First-principles data

Calculations on Sr3P4(010) [Fdd2] covered by SrS(100) [Fm-3m] with r2SCAN+rVV10 with HSE06 band edges yield a valence-band offset (SrS minus Sr3P4) of -1.34 eV and a conduction-band offset (SrS minus Sr3P4) of 0.57 eV. With r2SCAN with HSE06 band edges, we obtain for c-BN(110) covered by Ho (remark: this method failed its lab check; 4f levels left out) a φ_Bn of 3.16 eV and a φ_Bp of 2.62 eV. Calculations on CeO2(110) [Fm-3m]/InSb(110) [F-43m] with r2SCAN+rVV10 yield an interfacial work of separation of 0.50 J/m^2, a closest atomic contact across the interface of 2.15 angstrom and an interface dipole of -1.50 eV. Calculations on monolayer SnS on Co(0001) with r2SCAN+rVV10 (remark: the sheet didn't stay whole) yield an unrelaxed work of separation W_sep of 2.609 J/m^2, a monolayer–substrate separation of 2.252 angstrom, a contact work function of 5.065 eV and a shift of the vacuum level caused by the 2D overlayer of -0.813 eV. With r2SCAN+rVV10 with HSE06 band edges, we obtain for GaS(0001) [P63/mmc] covered by K2O(110) [Fm-3m] a valence-band offset (K2O minus GaS) of 1.46 eV and a conduction-band offset (K2O minus GaS) of 2.39 eV. With r2SCAN+rVV10, we obtain for MoO2(010) (tugarinovite type) covered by Au(111) an interfacial work of separation of 0.57 J/m^2, a work of adhesion (capped at twice the metal surface energy) of 0.57 J/m^2, a contact angle of 122 ° and an equilibrium interfacial distance d_0 of 2.35 angstrom. Calculations on P-doped TiC(111)/4H-SiC(000-1) interface (P on Si site) (0.76×10¹⁴ per cm²) with r2SCAN (remark: a nearly equal site gives another shift; the reference site may not be converged; an idealized interface; this method failed its lab check on Si and Ge) yield a ΔE_seg from 4H-SiC of -0.19 eV. Calculations on MgF2(110) [P42/mnm]/VN(100) [Fm-3m] with r2SCAN+rVV10 (remark: an idealized interface; this method failed its lab check) yield a frozen-ion inverse interfacial capacitance of 1.8 m²/F and a clamped-ion EOT penalty of 0.6 angstrom.